Computed values

* WCrAgScO8 (I-4m2): r2SCAN+rVV10 (remark: doubtful: it includes the strain energy of another functional's geometry) energy of mixing from ScAgCr2O8 and ScAgW2O8 in the I-4m2 structure 41.16 meV/atom
* W3CrAg2Sc2O16 (P-4m2): hybrid DFT (HSE06) (remark: doubtful: the cell and its end members may not have kept one structure) energy of mixing from ScAgCr2O8 and ScAgW2O8 in the I-4m2 structure -21.09 meV/atom